Simulation summary

rev-vdW-DF2 predicts that the dissociation of Mo(NH2)I* into MoI* and NH2* on Mo/N-terminated β-Mo2N(001) has a stretched Mo-N bond length in the TS geometry (bond breaking) of 2.81 angstrom, an imaginary frequency of the transition state (magnitude, rigid slab) of 200 1/cm, a net atomic Bader charges summed over the adsorbate in the transition state of -0.65 e and a zero-point energy correction to the forward activation energy of -0.04 eV.